Computed values

Formula	Case	Functional	Remark	Result
low-density a-InGaZnO4 model with ρ = 4.75 g·cm⁻³	Ga atom (bonded to 4 O; 4.00 Å from the defect) at an O vacancy (charge +2; the missing O was bonded to 1 In, 1 Ga and 2 Zn; nearest metals Zn at 2.0 Å, Ga at 2.1 Å, Zn at 2.1 Å, In at 2.9 Å and Zn at 3.1 Å)	LAK on r2SCAN geometries	such values missed their lab check; a learned potential made the glass	quadrupole coupling C_Q of ⁷¹Ga -14.5 MHz
C2/m β-Ga2O3 with 4.17% Ge-for-Ga substitution (1.6×10²¹ dopants per cm³)	r2SCAN cell dimensions of the dopant-free crystal, periodic neutral dopants on 4-coordinate sites with O ligands, local point group m, spin-orbit effects excluded	HSE06 on r2SCAN geometries	this method missed its lab check; another form is close in energy, and other methods may prefer it	optical effective mass along a (undoped host with as many electrons in rigid bands) 0.482 m_e; optical effective mass along b (undoped host with as many electrons in rigid bands) 0.460 m_e; optical effective mass normal to a and b (undoped host with as many electrons in rigid bands) 0.457 m_e
iridium cluster (n = 4) on a bare IrO2(110) substrate	energetically preferred flat adsorption geometry	r2SCAN+rVV10	may include a change of the surface itself; the thin slab distorts	shortest Ir-Ir distance within the cluster 2.34 Å; shortest distance to a surface O atom 1.98 Å; net Bader charge on the cluster 1.50 e; net Hirshfeld spin moment on the cluster 2.9 μB; adhesion energy against the free cluster frozen in this shape (positive if bound) 10.51 eV
Si(100)(2×1) with 0.5 ML OH and 0.5 ML H paired on each dimer, with OH confined to one side of the row	Hf atom (bonded to 4 Cl, and to 2 O of the surface) of intact adsorbed HfCl4, at a coverage of 0.85/nm²	r2SCAN ΔSCF on r2SCAN+rVV10 geometries	its lab check passed, but had no case like this; its calibration, in a metal, may not carry over; less sure, as electrons probably drifted into a level that the hole pulls down; less sure for a transition metal in a compound	core-level Hf 4f7/2 binding energy (from the vacuum level of the adsorbate-free surface, calibrated to one measured line) 21.74 eV
interstitial C near the interface of SiO2 on the polar faces of 4H-SiC	4.2 Å into the 4H-SiC from interface 1, the Si face, (0001), of 4H-SiC against SiO2, bonded to 1 C + 2 Si at charge +2, bonded to 1 C + 3 Si at charge -2	r2SCAN meta-GGA	one site in one model; one charge is only metastable; its depth differs with its charge; the same calculation in HSE06 missed its lab check	transition level above valence band of 4H-SiC (-1/-2) 2.77 eV
gas-phase reaction MoCpH(CO)3 + H2 → MoH2(CO)3 + CpH	-	ωB97M-V//PBE0-D3(BJ)	not checked against measurements	reaction enthalpy at 298 K 322.4 kJ/mol; Gibbs energy of reaction at 298 K and 1 bar 304 kJ/mol; Gibbs energy of reaction at 500 K and 1 bar 292 kJ/mol; Gibbs energy of reaction at 700 K and 1 bar 280 kJ/mol
the aqueous equilibrium C4H7NO4 ⇌ C4H6NO4⁻ + H⁺	ligand, in any protonation state: iminodiacetate	ωB97M-V/SMD//B3LYP-D4 with no outer waters and a literature proton hydration energy	this method missed its lab check; the method's mean absolute error on like measurements is 3.0 log units	pKa at 25 °C 1.9; standard Gibbs energy of reaction at 25 °C 10.8 kJ/mol
pristine W(110)	trichloro(cyclopentadienyl)hafnium adsorbed, in-plane cell area 1.13 nm²	transition-state theory on r2SCAN+rVV10	the adsorbed molecule has a nearly broken bond	Arrhenius activation energy of molecular desorption (250 °C) 3.20 eV; log10 of the prefactor of molecular desorption in s⁻¹ (250 °C) 18.3; log10 of the rate constant of molecular desorption in s⁻¹ (150 °C) -19.9; log10 of the rate constant of molecular desorption in s⁻¹ (250 °C) -12.6; log10 of the rate constant of molecular desorption in s⁻¹ (350 °C) -7.7; log10 of the rate constant of molecular desorption in s⁻¹ (450 °C) -4.1